## TeSeO4 [C2221]
r²SCAN+D3(BJ)-ATM results
remark: doubtful: it includes the strain energy of another functional's geometry
energy of mixing ΔE_mix (reference states: TeO2 and SeO2, both in space group P41212): 14.12 meV atom⁻¹

## Te3SeO8 [C2]
DFT-r2SCAN results
remark: doubtful: the cell and its end members may not have kept one structure
energy of mixing ΔE_mix (reference states: TeO2 and SeO2, both in space group P41212): 1.846 meV atom⁻¹